Simulation summary

a-SiO₂ surface with OH coverage of 4.1 nm⁻², etch step (*O)Si(OH)3 + H2O(g) → *OH + Si(OH)4(g) (H2O breaking the last Si-O back bond, with a neighbouring group of the surface as the proton's relay; once the site has reacted with 2 H2O), Si site with initial Si-O bond lengths of 1.62, 1.63, 1.63 and 1.63 Å, cleavage of the 1.63 Å bond, 1.45 nm² surface cell | r2SCAN+rVV10 (remark: one patch of a glass that a learned potential made; one site of one small amorphous model; the surface is metastable, as it has a lower form) | highest occupied level of the slab (before the step, relative to vacuum): -7.85 eV | lowest unoccupied level of the slab (before the step, relative to vacuum): -1.60 eV | highest occupied level of the slab (after the step, with any gaseous product gone, relative to vacuum): -7.96 eV | lowest unoccupied level of the slab (after the step, with any gaseous product gone, relative to vacuum): -1.71 eV
fluorinated α-Al2O3(0001), with 15.3 bridging F per nm², after adsorbing 2.9 HF per nm², 1.37 nm² cell | r2SCAN+rVV10 (remark: a rebuilt layer, which a real surface needn't reach) | highest occupied level of the slab (relative to vacuum): -8.29 eV | lowest unoccupied level of the slab (relative to vacuum): -1.50 eV
H-passivated Si(111) (one H per top Si atom) in which 7.8 H/nm² have been swapped for Cl, cell area 1.15 nm² | r2SCAN+rVV10 (remark: this method missed its lab check on level shifts) | highest occupied level of the slab (relative to vacuum): -5.92 eV | lowest unoccupied level of the slab (relative to vacuum): -4.73 eV
surface-hydroxylated m-HfO₂(001) having 7.6 bridging hydroxyls (OH) per nm² and then taking up 7.6 HF/nm², cell area 1.05 nm² | r2SCAN+rVV10 (remark: a rebuilt layer, which a real surface needn't reach) | highest occupied level of the slab (relative to vacuum): -6.79 eV | lowest unoccupied level of the slab (relative to vacuum): -2.04 eV